Crystal  Space group  Functional  Result
Au₂CS₃  P2₁/m  r2SCAN+D3(BJ)  Au-site bond length averaged over the 5 nearest neighbours 2.785 angstrom
Zr₂NiSi₂  Immm  r2SCAN+rVV10  DOS within ~0.2 eV of EF 0.636 states/eV per atom
Sr₂Au₂AsPO₈  Amm2  WC  hole effective mass (harmonic mean over directions) 1.103 m_e
HfInSe₂  R-3m  DFT-HSE06  DOS within ~0.2 eV of EF 0.361 states/eV per atom; average Fermi velocity 6.707 10⁵ m/s